Crystal, Symmetry, System, Theory, Remark, Result
(301) symmetric tilt grain boundary with tilt axis [010] in C11b MoSi2, -, -, GGA-PBEsol, not checked against measurements, work of separation 4.09 J/m²
the reaction OOH* → OH* + O* on W(110), -, -, RPBE//rev-vdW-DF2, not checked against measurements, reaction energy (each species adsorbed separately) -4.99 eV
amorphous Ga-Zn oxide (Ga:Zn = 5:1), -, "Ga atom (neighbours O at 1.83, 1.84, 1.86 and 1.88 Å; nearest metal Zn at 2.93 Å; 4.13 Å from the defect) at an O vacancy (charge +1; the missing O was bonded to 2 Ga and 1 Zn; nearest metals Ga at 1.6 Å, Zn at 2.0 Å, Ga at 2.5 Å, Ga at 2.8 Å and Ga at 3.2 Å)", HSE06 on r2SCAN geometries, a learned potential made the glass; this form is never the stable one in HSE06, net s spin on the atom (in its PAW sphere) 0.003 electrons; net p spin on the atom (in its PAW sphere) 0.003 electrons; net d spin on the atom (in its PAW sphere) 0.001 electrons
a free-standing (011) film of 12 cation layers cut from polar orthorhombic (Pca21) Hf0.5Zr0.5O2, -, "polar axis c, Hf and Zr in alternate planes, 1×2 cell, with 1 × (O²⁻ added on the positive face and O²⁻ taken off on the negative face) per 75 Å² cell", r2SCAN+rVV10, not checked against measurements, spacing between cation layers 1 and 2 (counted from the polarization's positive face) 1.483 Å; spacing between cation layers 2 and 3 (counted from the polarization's positive face) 1.881 Å; spacing between cation layers 3 and 4 (counted from the polarization's positive face) 1.737 Å; spacing between cation layers 4 and 5 (counted from the polarization's positive face) 1.805 Å; spacing between cation layers 5 and 6 (counted from the polarization's positive face) 1.764 Å; spacing between cation layers 6 and 7 (counted from the polarization's positive face) 1.801 Å
CH3O on N/Ti-terminated TiN(100), -, -, rev-vdW-DF2, this method missed its lab check, "formation energy (against CH4(g), H2O(g) and H2(g)) -0.02 eV"
near-interface oxygen vacancy in a-Al2O3/a-SiO2, -, "1.7 Å from interface 1 in a-SiO2, coordinated by 2 Si", HISS, one site in one model; not converged with the cell's size; the same calculation in HSE06 missed its lab check, effective correlation energy U (charge +1) -0.61 eV
α-quartz SiO2, #154, "Na_i center, spin magnetic moments of 1 and 0 μB in charge states 0 and -1, respectively, metastable in charge state -1", HSE, one charge is never the lowest (negative U), transition level above valence band (0/-1) 6.50 eV; transition level below conduction band (0/-1) 1.32 eV
bilayer of α-In2Se3-type Ga2Se3 (fourfold side up) on α-In2Se3-type Ga2Se3 (fourfold side down) sliding from AbBcA BaCcB to AbBcA CbAaC stacking, -, "sites labeled bottom to top, uppercase for anions and lowercase for cations", rev-vdW-DF2, not checked against measurements; sensitive to the choice of valence shells; a change to the β form may be easier than sliding, sliding barrier 18.18 meV per unit cell; sliding barrier per area 1.448 meV/Å²
a-InGaO (In:Ga = 1:5), -, "O atom (bonded to 3 Ga; 3.16 Å from the defect) at interstitial H (charge +1; as a hydroxyl; nearest metals Ga at 2.3 Å, Ga at 2.4 Å, Ga at 2.5 Å, Ga at 2.8 Å and Ga at 3.4 Å)", r²SCAN, "not checked against measurements; a learned potential made the glass; includes a lasting rearrangement of the glass; without the cell's charged background, about 0.2 eV higher per unit of positive charge; with the core hole its sign may differ", initial-state O 1s binding-energy shift (relative to its element's mean in the defect-free film) -0.19 eV; initial-state O 1s binding-energy shift (relative to the same atom without the defect) 0.13 eV
the reactant complex of the gas-phase protolysis SnCl2 + HCOOH → Sn(HCOO)Cl + HCl, -, singlet, ωB97M-V//ωB97X-D3(BJ), not checked against measurements, enthalpy at 298 K relative to the separated reactants -82.1 kJ/mol
polar o-phase (Pca21) ZrO2 (111) film with 4 layers of metal ions and vacuum on both sides, -, "polarized along c, with OH⁻ and H⁺ bound to the positive and negative surfaces respectively, each at a coverage of 1 per 46 Å²", PBEsol on r2SCAN+rVV10 geometries, not checked against measurements; sensitive to the arrangement of H, vacuum level at the polarization's positive face minus that at its negative face 0.32 eV
dissociation step Mo(NH3)F2(ad) → MoF2(ad) + NH3(ad) on β-Mo2N(001) with mixed Mo/N termination, -, -, RPBE//rev-vdW-DF2, this method puts whole depositions too far uphill; the program warned about an electronic state, reaction energy (each species adsorbed separately) 0.13 eV
clean (0001) surface of ruthenium, -, "reaction Hf(NMe2)4 → Hf(NMe2)3* + NMe2* (Hf(NMe2)4 = tetrakis(dimethylamido)hafnium) at a full inhibitor layer of methanesulfonic acid (bound by MeSO3H → CH3SO3* + ½ H2; 5.7 per nm²), less one molecule per cell,, 1.57 nm² supercell, gas pressure 10 Pa", transition-state theory on r2SCAN+rVV10, "not checked against measurements; from a constrained structure, not a true saddle; with estimated vibrations", log10 of the prefactor of the reaction from the adsorbed state in s⁻¹ (250 °C) 13.1; log10 of the rate constant of the reaction from the adsorbed state in s⁻¹ (250 °C) -34.1
4H-SiC, #186, "H_i–C_i complex, global-minimum configuration found for each charge state", HSE, not checked against measurements, transition level above valence band (0/-1) 2.60 eV; pressure coefficient of the transition level's height above the valence band (0/-1) -5 meV/GPa; pressure coefficient of the transition level's depth below the conduction band (0/-1) 7 meV/GPa
"zinc-blende-type AlN alloyed with Ca and Hf at cation fractions of 4.17% and 4.17%, respectively", -, "unstressed, disorder represented by a single Al44Ca2Hf2N48 quasirandom cell", r2SCAN+rVV10, not checked against measurements, energy relative to the wurtzite phase 72.6 meV per formula unit
gas-phase dissociative ionization e⁻ + WO(NMe2) → WO + NMe2⁺ + 2 e⁻, -, -, r2SCAN-D4//ωB97X-D3(BJ), "not checked against measurements; a ground state's spin is unsure; the ion is taken intact, though it has a lower isomer", thermochemical threshold energy at 0 K 12.48 eV
Br2 adsorbate on a hydroxylated α-Al2O3(0001) surface with a bridging OH coverage of 15.3 per nm², -, associative (non-dissociative) adsorption at 0.73 nm⁻², rev-vdW-DF2//r2SCAN+rVV10, not checked against measurements, adsorption energy (negative if bound) -0.75 eV
AlAs, F-43m, intrinsic stacking fault on (111), LDA on r2SCAN geometries, -, fault energy 19.7 mJ/m²
cubic ScAl3, #221, "unsupported Ø 1.68 nm nanowire with [111] axial orientation, made, 92 atoms per unit cell, composition Al69Sc23", PBEsol on rescaled r2SCAN geometries, -, density of states at the Fermi level 0.486 states/(eV atom)
interstitial H near the interface of Si3N4 on the polar faces of Al0.25Ga0.75N, -, "5.8 Å into the Al0.25Ga0.75N from interface 2, the N face, (000-1), of Al0.25Ga0.75N against Si3N4, bonded to 1 N at charge +1, bonded to 3 Al at charge -1, Fermi level at the VBM of Al0.25Ga0.75N, against H2 molecules", HSE, one site in one model; its depth differs with its charge; not checked against measurements, formation energy (charge -1) 4.75 eV
cation-codoped polar orthorhombic ZrO2 containing Y (6.25% of cation sites) and Nb (6.25% of cation sites), -, "(001)-oriented film at -2% biaxial strain, single Zr28Y2Nb2O64 special quasirandom structure", GGA-PBEsol, not checked against measurements, lattice constant a 5.156 Å; lattice constant b 4.957 Å; lattice constant c 5.151 Å
clean (110) surface of molybdenum, -, "reaction Mo(PhEt)2 → C16H19Mo* + H* (by C-H scission; Mo(PhEt)2 = bis(ethylbenzene)molybdenum) at a full inhibitor layer of 3-hexyne (bound by hexyne → C6H9* + ½ H2; 3.3 per nm²), less one molecule per cell,, 1.54 nm² of surface per supercell", optB88-vdW//r2SCAN+rVV10, not checked against measurements; a structure isn't fully relaxed, "transition-state energy (relative to the separated reactants) -0.09 eV; shift of the transition-state energy by the inhibitor (inhibited less uninhibited surface, each at its best site) 2.78 eV; reaction energy (from the separated reactants to the adsorbed products) -1.20 eV"
reaction dmap* → CH3N(CH3)CH2CH(CH2)O* + H* on Al-terminated θ-CuAl2(001), -, dmap: 1-dimethylamino-2-propoxide, RPBE//rev-vdW-DF2, -, activation barrier from the adsorbed reactant 1.72 eV
C2H6 adsorbate on β-phase Si3N4(0001) with 6.0 F and 6.0 NH per nm², -, associative (non-dissociative) adsorption at 0.67 nm⁻², r2SCAN+rVV10, -, shortest nonbonded distance from adsorbate H to surface H 2.13 Å; largest change in C-H bond length on adsorption 0.004 Å; largest change in C-C bond length on adsorption 0.001 Å